Compound & Space group & Method & Remark & net magnetic moment μ [μB/atom] & observed \\
\hline
Ti4GeN2 & P6_3/mmc & r²SCAN & the magnetic order is undecided & 0.00 & - \\
Ni2MnGa & Fm-3m & r2SCAN+rVV10 & - & 1.18 & saturation moment per atom 1.05 μB \\